r2SCAN+SOC predicts that In1 Si1 Te3 (P$\bar{3}$1m) (remark: doubtful: it includes the strain energy of another functional's geometry) has a formation enthalpy of -0.30 eV per atom. DFT (PBEsol) gives Sn2 Sr1 Te3 (P$\bar{3}$m1) (remark: doubtful) an average electronic part of the relative permittivity of 17.60 and an isotropically averaged refractive index n(λ → ∞) of 4.195. BEEF-vdW gives Ba3PCl3 (Pm-3m) (remark: without LO-TO splitting) a maximum zone-center phonon frequency (no LO-TO splitting) of 159 1/cm. DFT (r2SCAN) predicts that PdIrGeSi (P4mm) has a crystal density of 11.10 g/cm³, a ⟨d$_{NN}$⟩ of 2.583 Å, a unit cell dimension a of 2.891 Å, a lattice parameter c of 7.150 Å and an average of the 13 shortest interatomic distances from the Pd site of 2.825 Å.